| formula | symmetry | system | method | remark | energy of formation [eV] |
|---|---|---|---|---|---|
| Ta3WN4 | P-6m2, #187 | v_Ta^0 center (site 1 of 2), 32-atom cell, μ_i = μ_i(pure element) | MS2 | doubtful: it includes the strain energy of another functional's geometry | 1.71 |
| Li2AgSn | Fm-3m, #225 | Ag_Sn^0 center, 32-atom cell, μ_i = μ_i(pure element) | PBEsol+D3(BJ) | doubtful: it includes the strain energy of another functional's geometry | 0.73 |